Computed values

Within r²SCAN, the point defect P_In in cubic InP (#216) (charge 0, atom: P with 3 In at 2.52 Å, 2.3 Å from the defect) is found to have a ground-state q_Bader(P) of -0.74 e and a change in P Bader charge relative to the perfect crystal of 0.08 e.